r²SCAN+rVV10 predicts that cubic (NH4)2SnCl6 (ammonium stannic chloride) (Fm-3m) has an electron density-of-states effective mass of 0.44 m_e, a conduction band effective density of states Nc at room temperature of 7.3e+18 per cm³, an energy difference between the first and second conduction bands of 3.14 eV, a hole effective mass mp* of 1.9 m_e, a mh* (DOS) of 7.8 m_e and an effective density of states for holes at room temperature of 5.4e+20 per cm³.
r²SCAN+rVV10 predicts that orthorhombic NbAg3Te2S2 (Cmm2) has an elastic constant C11 of 52.5 GPa, an elastic constant C12 of 21.7 GPa, an elastic constant C13 of 12.4 GPa, an elastic constant C22 of 44.7 GPa, an elastic constant C23 of 11.6 GPa and an elastic constant C33 of 51.0 GPa.